First-principles data

transition-state theory on rev-vdW-DF2//r²SCAN+rVV10 run on amorphous HfO2 with 6.7 OH per nm², reaction O-H* + Hf(NEtMe)4 → O-Hf(NEtMe)3* + HNEtMe (Hf(NEtMe)4 = tetrakis(ethylmethylamido)hafnium) at a full inhibitor layer of butylphosphonic acid (bound by BuPO3H2 + OH* → PC4H10O3* + H2O; 3.3 per nm²), less one molecule per cell,, 1.19 nm² cell, gas at 10 Pa (remark: not checked against measurements; one patch of a glass that a learned potential made; with estimated vibrations) finished: log10 of the net turnover frequency in s⁻¹ at 150 °C, neglecting competing reactions = -1.2, log10 of the net turnover frequency in s⁻¹ at 250 °C, neglecting competing reactions = -2.4, log10 of the net turnover frequency in s⁻¹ at 350 °C, neglecting competing reactions = -3.2